Simulation summary

tetragonal PrAsSe in P4/nmm, gap: HSE06; r2SCAN+rVV10, with independent particles; film thickness required to reach an optical density of 3 at 193 nm: 44 nm; thin-film refractive index (n) at λ = 193 nm: 1.65; thin-film extinction coefficient (k) at λ = 193 nm: 2.42
cubic NiRhBe2 in Fm-3m; DFT-r2SCAN; shear modulus G: 121 GPa; Young's modulus: 306 GPa
rhombohedral Fe5Co4Ge in R-3m; r2SCAN, from the optical spectrum; free-carrier plasma frequency ωp: 5.10 eV
tetragonal lead titanate; G0W0@r2SCAN; G₀W₀ conduction-band complexity factor: 3.7; minimum eigenvalue of the G0W0 electron effective mass tensor: 0.74 m_0; largest principal electron effective mass (G₀W₀): 22.49 m_0; assured Nv*K* for electrons from one-shot GW: 3.7; assured conduction-band density of states effective mass in the G0W0 approximation: 2.59 m_0
orthorhombic La3Si4 in Immm; DFT-r2SCAN (remark: the magnetic order is undecided); maximum local magnetic moment: 0.10 μ_B; magnetization: 0.04 T; magnitude of the spin polarisation P at the Fermi energy: 23 %
Sr2P2S6 in P21/c, element: P; an NMR calculation (GIPAW in PBEsol, calibrated on measured shifts); average ³¹P chemical shift: 109 ppm
Ba3Pd6Pb5 in Immm; derived from Eliashberg theory (on r2SCAN's linear response, with PBEsol's spin-orbit correction); clean-limit depairing current density: 2.22 MA/cm²
orthorhombic SrLaGa3O7 in Cmm2; r2SCAN, at 300 K with vibrations; phonon-corrected volume V at 300 K from the r2SCAN meta-GGA: 14.57 Å3/atom